At the PBEsol on HSE06 geometries level, Fe at an interstitial site in zincblende Si0.5Ge0.5 (an ordered alloy, charge 0, spin 1, about Td symmetry, nucleus: Ge with 4 Si at 2.39 to 2.42 Å and 1 Fe at 2.80 Å, 2.8 Å from the atom with the most spin, mean of 6 alike) shows an atomic spin population (Voronoi partitioning) of -0.012 electrons. According to r2SCAN on HSE06 geometries, a N monovacancy in beta-Si3N4 (P6_3/m, hexagonal) (charge -2, spin 1/2, on the N site with 3 Si at a mean 1.74 Å, about Cs symmetry, nucleus: Si with 4 N at 1.71 to 1.75 Å, 5.19 Å from the atom with the most spin, mean of 2 alike) has an atomic spin population (Voronoi partitioning) of 0.016 electrons. At the DD-PBE0 on HSE06 geometries level, C replacing N complexed with a N monovacancy in sinoite (Si2N2O) (charge -1, spin 1/2, about C1 symmetry, nucleus: Si with 1 O at 1.66 Å, 1 N at 1.75 Å and 1 C at 1.76 Å, 2.99 Å from the atom with the most spin) shows an atomic spin population (Voronoi partitioning) of 0.167 electrons. At the r2SCAN on HSE06 geometries level, Mo at an interstitial site in monoclinic HfO2 (charge -3, spin 1/2, about C1 symmetry, nucleus: Hf with 7 O at 2.10 to 2.28 Å and 1 Mo at 2.55 Å, 2.55 Å from the atom with the most spin) (remark: this charge is never the stable one) shows an atomic spin population (Voronoi partitioning) of 0.164 electrons. According to PBEsol on HSE06 geometries, a native O interstitial in A-type La2O3 (charge +1, spin 1/2, about Ci symmetry, nucleus: La with 7 O at 2.29 to 2.73 Å, 2.6 Å from the atom with the most spin, mean of 2 alike) (remark: this charge is never the stable one) has an atomic spin population (Voronoi partitioning) of 0.001 electrons. According to PBEsol on HSE06 geometries, a monovacancy complexed with H at an interstitial site in diamond cubic Si (Fd-3m, cubic) (charge 0, spin 1/2, about Cs symmetry, nucleus: Si with 3 Si at 2.35 to 2.49 Å, 3.72 Å from the atom with the most spin, mean of 2 alike) has an atomic spin population (Voronoi partitioning) of 0.027 electrons. At the PBEsol on HSE06 geometries level, F replacing O complexed with F at an interstitial site in α-quartz SiO2 (charge -1, spin 1/2, about C1 symmetry, nucleus: F with 1 Si at 1.74 Å, part of the defect, 2.19 Å from the atom with the most spin) (remark: this charge is never the stable one) shows an atomic spin population (Voronoi partitioning) of 0.105 electrons. At the DD-PBE0 on HSE06 geometries level, Cl replacing O complexed with an O monovacancy in monoclinic ZrO2 (P2_1/c, monoclinic) (charge -2, spin 1/2, on the O site with 4 Zr at a mean 2.21 Å and the O site with 3 Zr at a mean 2.09 Å, about C1 symmetry, nucleus: Zr with 6 O at 2.06 to 2.26 Å, 3.47 Å from the atom with the most spin) shows an atomic spin population (Voronoi partitioning) of 0.106 electrons.